Calculated properties

| Formula | System | Method | Remark | Nearest-neighbour distance from the molecule's Ta to inhibitor H [Å] | Height of the precursor's Ta relative to the undisturbed layer's topmost non-H atom [Å] | net Bader charge of the adsorbed molecule [e] |
|---|---|---|---|---|---|---|
| amorphous SiO2 with 4.1 OH per nm² | pentakis(dimethylamido)tantalum adsorbed on a full inhibitor layer of (dimethylamino)trimethylsilane (bound by SiMe3(NMe2) + H* → SiC3H9* + C2H7N; 2.8 per nm²), 1.45 nm² cell | r²SCAN+rVV10 | one patch of a glass that a learned potential made; the slab has a lower form | 3.33 | 3.0 | 0.02 |